tetragonal Zn4BeS5 (space group I-4m2) by HSE => minimum direct CB1–CB2 splitting near the CBM (HSE06, up to 5 eV) 0.33 eV
film of Ba2SnO4 (001) on Ge (110), fit 2 by r²SCAN+rVV10 => work of separation (WoS) 0.640 J m⁻², shortest interatomic distance across the interface 1.94 Å, interface dipole barrier -3.25 eV
I4/mmm SrO2(001) on P63/mmc MoTe2(0001) by r²SCAN+rVV10 with HSE06 band edges => valence-band offset (SrO2 minus MoTe2) -1.11 eV, conduction-band offset (SrO2 minus MoTe2) 2.38 eV
film of Re (10-11) on ZnGeP2 (110) by r²SCAN+rVV10 (remark: this method failed a lab check: work of separation) => work of separation (WoS) 3.74 J m⁻²
film of Ti (10-10) on LiI (100) by r²SCAN+rVV10 => shortest interatomic distance across the interface 2.88 Å, interface dipole barrier 1.32 eV
I-42d CuAlSe2(101) on P-3m1 Ho2O2Se(0001) by r²SCAN+rVV10 => work of separation (WoS) 0.695 J m⁻², shortest interatomic distance across the interface 1.75 Å, interface dipole barrier 1.25 eV
LaMg6Ge2 (space group P4/mmm) by r²SCAN => G-modulus 36 GPa, E 88 GPa
orthorhombic HfSnO4 (space group Cmmm) by HSE => theoretical bandgap 4.1 eV
Rh (111)/β-gallia-type Ga2O3 (010) interface by r²SCAN+rVV10 with HSE06 band edges => E_c − E_F at the interface 1.40 eV
film of Cu2CdGeTe4 (001) on MnO (100) by r²SCAN+rVV10 => work of separation (WoS) 0.691 J m⁻², shortest interatomic distance across the interface 2.04 Å, interface dipole barrier 0.781 eV
PtZr on amorphous HfO2 by r²SCAN (remark: a learned potential made the glass; this method failed a lab check: effective work function on HfO₂) => effective work function 3.65 eV
I4/mmm Gd2BiO2(001) on Im-3m K(100), fit 4 by r²SCAN+rVV10 => work of separation (WoS) 1.37 J m⁻², shortest interatomic distance across the interface 3.51 Å, work function difference (Gd2BiO2 minus K) 2.88 eV